Crystal  Symmetry  Case  Theory  Remark  Result
dissociative electron capture by gaseous AgCl(CO) to form the AgCl⁻ anion and neutral CO  -  -  r2SCAN-D4//ωB97X-D3(BJ)  not checked against measurements  thermochemical threshold at 0 K -0.27 eV
a rearranged form of fluorinated wurtzite ZnO(10-10), with F, after adsorbing 0.7 HF per nm²  -  1.34 nm² cell  r2SCAN+rVV10  a rebuilt layer, which a real surface needn't reach; from a provisional projection  ⟨ICOHP⟩ before modification (intact back bonds to F and O, surface Zn receiving 1 added F) -1.88 eV; ICOHP averaged over the intact back bonds from surface Zn carrying 1 added F to its F and O neighbors, after modification -1.66 eV
alpha-MoSi2  I4/mmm  Ru on Mo's site  DFT (r2SCAN)  not checked against measurements  Ω_rel -2.0 Å3; rate of change of formation energy with (001) in-plane biaxial tensile strain 1 meV/%; formation energy change per unit tensile strain under [100] uniaxial stress 0 meV/%
a-TiO2 with an OH site density of 4.1 sites/nm²  -  H2 adsorbed on a full inhibitor layer of (dimethylamino)trimethylsilane (bound by SiMe3(NMe2) + H* → SiC3H9* + C2H7N; 3.4 per nm²), 1.46 nm² slab cell, gas phase at 10 Pa  transition-state theory on ωB97M-V//r2SCAN+rVV10  r2SCAN+rVV10 missed its lab check on layers' densities and losses; one patch of a glass that a learned potential made  log10 θ_mol,eq (fractional, non-reactive) at 250 °C -7.8
gas-phase negative-ion formation process OsH + e⁻ → H⁻ + Os  -  -  ωB97M-V//ωB97X-D3(BJ)  not checked against measurements  thermochemical threshold at 0 K 1.82 eV
fluorinated silicate glass (SiOF) containing 7 at.% F (Si36F8O68 cell)  -  reaction Si-O + H2 → Si-H + H-O of one molecule with one Si-O bond, saddle-point geometry for one typical bond, originally r(Si–O) = 1.62 Å, θ(Si–O–Si) = 128°, CN(attacked Si) = 4 O, CN(leaving O) = 2 Si  r2SCAN+rVV10  the glass is a bond-switching model; a higher saddle may lie on the way  net atomic charge on the attacked Si (Bader) 3.21 e; net atomic charge of the leaving O from Bader analysis -1.55 e; net Bader charge on the reacting molecule's attacking H -0.62 e; Bader charge on the transferred H atom 0.60 e
2-atom Ta cluster on single-layer hexagonal BN  -  lowest total energy among the structures sampled, no cluster-surface reaction  r2SCAN+rVV10  this method missed its lab check  E_b/n relative to isolated adatoms (positive = attractive) 2.09 eV; single-atom removal energy, referenced to an isolated adatom on the surface 4.19 eV; per-atom energy with the bulk metal as zero 5.41 eV; per-atom atomization energy of the supported cluster, to free atoms and the bare surface 2.90 eV
Q³ α-cristobalite SiO2(101) surface (4.9 SiOH nm⁻²)  -  band of the C-C stretch of CH2 bonded to C and Si (mixed with the rock of CH3 bonded to C; C-C stretch of CH3 bonded to C; the lower in wavenumber of 2 such; one mode per cell) at the reacting site after the step O-H* + Si(nPr)(OMe)3 → O-Si(nPr)(OMe)2* + MeOH, A_cell = 1.6 nm²  DFT-PBEsol  not checked against measurements; the product may have lower forms  IR intensity per cell from the dynamic dipole normal to the surface 0.0 km/mol
copper (Cu)  Fm-3m, no. 225  under [100] uniaxial tensile stress  DFT (r2SCAN)  -  transverse strain ε_[010] under an applied tensile strain of 1% -0.4 %; transverse strain ε_[010] under an applied tensile strain of 2.5% -1.0 %; transverse strain ε_[010] under an applied tensile strain of 5% -1.8 %; transverse strain ε_[010] under an applied tensile strain of 7.5% -2.6 %
F-terminated Si(100)-(2×1) (one F per dimer atom)  -  etch step F2(g) → F (on a further Si and a further Si) + F (on the site's neighbour Si), with the surface's Si-Si parted (the first reaction of F2 near the C-Si back bond of (*Si)2(*SiF)CF; C in place of the reacting Si atom), 1.18 nm² slab model  transition-state theory on rev-vdW-DF2//r2SCAN+rVV10  r2SCAN+rVV10 missed its lab check on barriers; another bond may react more easily  log10 reaction rate (s⁻¹ per free site, from gas, 1 Torr, 25 °C) 3.7; log10 reaction rate (s⁻¹ per free site, from gas, 1 Torr, 250 °C) 3.5; log10 reaction rate (s⁻¹ per free site, from gas, 1 Torr, 600 °C) 3.5
scission of a ring bond in cyclo[CCH(O)CCHCHCH]*, yielding CCHCHCHCCHO*, on Mo(111)  -  -  harmonic transition-state theory on optB88-vdW//rev-vdW-DF2  the same calculation in rev-vdW-DF2 missed its lab check on barriers  base-10 logarithm of the forward reaction rate constant in s⁻¹ at 200 °C 4.9; base-10 logarithm of the forward reaction rate constant in s⁻¹ at 300 °C 6.5; base-10 logarithm of the forward reaction rate constant in s⁻¹ at 400 °C 7.5; log10(k_rev/s⁻¹) at 300 °C 2.1
hafnia (HfO2)  Pca2_1, no. 29  Si hopping between interstitial positions, path: the lowest for long-range travel along one line, charge 0  DFT-PBEsol  a rival form or path lies close; not checked against measurements  lowest principal value of the elastic dipole difference, saddle point minus orientation-averaged ground state (positive = expansive) 6.5 eV; middle principal value of the elastic dipole difference between the transition state and the orientational average of the ground state, positive for expansion 13.7 eV; max. principal value of the migration dipole tensor, transition state minus orientational average of the ground state (> 0 for expansion) 22.7 eV
(31-43) twin grain boundary in hcp zirconium  -  -  r2SCAN + Landauer transport  this method missed its lab check; may depend on the cell's size  resistance-area product 3.36 fΩ m²; average reflection probability R 62.8 %; Landauer conductance divided by cross-sectional area 0.1870 ×10¹⁵ S/m²
cell of 8 TiO2 units in the α-PbO2 structure with 1 Ti exchanged for Sc and 1 O for Cl  -  lowest-energy configuration found, zero stress  DFT (LDA)  the same calculation in r2SCAN+rVV10 missed its lab check; these methods wrongly put other TiO2 phases below rutile; the α-PbO2-type cell's phonons weren't tested  ΔE_tot w.r.t. the rutile-type phase 22.4 meV per formula unit
Ni(111) with adsorbed CH3C(CH3)N  -  -  rev-vdW-DF2  this method missed its lab check  ΔE_f (vs. CH4(g), NH3(g), H2(g)) 1.75 eV
indium(III) phosphide (InP)  -  vacancy–Ti defect pair (Vac_In–Ti_In), ground-state configuration along the migration path  DFT (r2SCAN)  this method missed its lab check  V_rel (q = -2, E_F = VBM) -25.7 Å3; relaxation volume (charge state -2, electron reservoir at the CBM) -53.0 Å3
Rh-Rh contact between fcc (111) faces with interfacial O at 14.2 at/nm²  -  from the lower lead upward, close-packed rows aligned, the leads mutually twinned  DFT (r2SCAN)  this method missed its lab check; an idealized interface; it has moments that may be an artifact; a lower structure may exist  work of separation at the weakest cut 1.23 J/m²
Rh(CO)⁻ + H dissociation channel of electron attachment to an isolated RhH(CO) molecule  -  -  r2SCAN-D4//ωB97X-D3(BJ)  not checked against measurements  thermochemical threshold at 0 K 1.51 eV
β-Si3N4(0001) with 6.0 NH2/nm² and 6.0 NH/nm²  -  band of the rock of CH2 bonded to C and N (mixed with the rock of CH3 bonded to C; the higher in wavenumber of 2 such; one mode per cell) at the reacting site after the step N-H* + Hf(NEtMe)4 → N-Hf(NEtMe)3* + HNEtMe, A_cell = 1.5 nm²  r2SCAN+rVV10  the product may have lower forms  share of the assigned vibration in the band 19 %
amorphous Ga-Zn oxide (Ga:Zn = 2:1)  -  Ga atom (bonded to 4 O; 2.76 Å from the defect) at interstitial H (charge +1; as a hydroxyl; nearest metals Ga at 2.2 Å, Ga at 2.3 Å, Ga at 2.6 Å, Ga at 2.8 Å and Ga at 3.4 Å)  HSE06 on r2SCAN geometries  such values missed their lab check; a learned potential made the glass  C_Q(⁷¹Ga) 28.5 MHz
zircon-type hafnium orthosilicate  -  H–Si defect pair (H_i–Si_Hf), charge +1, C1 symmetry, local vibrational mode: the highest of 3, mainly a stretch of O-H  HSE06 at r2SCAN's lattice  rough, as the stretch pulls hard on its neighbours  vibrational frequency in the harmonic approximation 3231 1/cm
4H-silicon carbide  -  In on the C site (In_C), hexagonal C position in the 4H lattice, charge q = +1, 2 unpaired e⁻  hybrid DFT (HSE06)  its small supercell probably lowers the symmetry; from a small supercell, whose images affect the defect strongly  nearest-neighbor In–Si distance 2.27 Å; bond-stretching force constant k between In and its nearest Si neighbor 17.5 eV/Å²; indium–silicon separation for the 2nd through 4th closest neighboring silicon atoms 2.32 Å; radial force constant k_r between In and each of the 2nd to 4th closest neighbouring Si atoms 12.9 eV/Å²
rutile SnO2  P42/mnm  interstitial Na  DD-RSH-CAM  a lower state may be missing; this method missed its lab check  upper limit of the stable charge-state range 1 e; lowest value of q among the stable charge states 0.00 e
amorphous phase of In-Ga-Zn-O with 2:1:1 cation stoichiometry  -  O atom (bonded to 2 Ga and 2 Zn; 3.52 Å from the defect) at interstitial H (charge +1; as a hydroxyl; nearest metals Ga at 2.3 Å, In at 2.4 Å, Ga at 2.5 Å, Ga at 2.8 Å and In at 3.0 Å)  HSE06 on r2SCAN geometries  such values missed their lab check; a learned potential made the glass; the sign means little, as η is near 1  electric quadrupole coupling constant C_Q of the O-17 nucleus -2.98 MHz